Simulation summary

According to PET-OMat-S (machine-learned potential), V substituting for Ta in 1T-TaS2 (space group P-3m1) (1 in 9) (remark: doubtful: it includes the strain energy of another functional's geometry) has a substitution energy of 0.26 eV.